Calculated properties

KZnSnTe₃ (space group P2₁/m) | r2SCAN+rVV10 | E_form: -0.6 eV/atom
NaGe2O2(AsO4) (space group C2/c) | r2SCAN | E_form: -1.7 eV/atom
TlYSeS (space group P6̄m2) | r2SCAN+rVV10 | E_form: -1.7 eV/atom
BaAg₂InGa (space group Imm2) | r2SCAN | E_form: -0.4 eV/atom
Sr₂MgIr (space group R3m) | r2SCAN+rVV10 | E_form: -0.2 eV/atom
Mg₅HgBr₁₂ (space group C2/m) | r2SCAN+rVV10 | E_form: -1.5 eV/atom
Na₂PrHoSe₄ (space group P2/m) | r2SCAN+rVV10 | E_form: -2.0 eV/atom
In₅ICl₄ (space group C2/m) | r2SCAN+rVV10 | E_form: -0.9 eV/atom
FrCuAmS3 (space group Cmcm) | r2SCAN+rVV10 | E_form: -1.4 eV/atom
YMn₃Si₂ (space group C2/m) | r2SCAN | E_form: -0.5 eV/atom
Sr3O2(PO4) (space group Cmc21) | r2SCAN | E_form: -2.9 eV/atom
Na₂InPuTe₄ (space group P2/m) | r2SCAN+rVV10 | E_form: -1.0 eV/atom
Mn₂₄Co₅ (space group P1) | r2SCAN | E_form: 0.1 eV/atom
Mn₃O₄F₂ (space group P1̄) | r2SCAN+U | E_form: -2.2 eV/atom
YMgAlS₄ (space group Imma) | r2SCAN | E_form: -1.7 eV/atom
Sr₂AgIn₃Ga₄ (space group P4̄m2) | r2SCAN | E_form: -0.4 eV/atom
Pd₂PbBi (space group Cmc2₁) | r2SCAN | E_form: -0.3 eV/atom
C14H19N7 (space group P-1) | r2SCAN+rVV10 | E_form: 0.0 eV/atom
La3Rh7Pt2 (space group R-3m) | r2SCAN | E_form: -0.7 eV/atom
CoRu₃ (space group Pmmn) | r2SCAN | E_form: 0.1 eV/atom
NdCdCr2O8 (space group I-4m2) | r2SCAN+U | E_form: -2.2 eV/atom
Ni₈Ir (space group I4/mmm) | r2SCAN | E_form: 0.0 eV/atom
La₃Ni₁₃B₂ (space group P6/mmm) | r2SCAN | E_form: -0.3 eV/atom
ZrV2Se4 (space group Cm) | r2SCAN | E_form: -1.3 eV/atom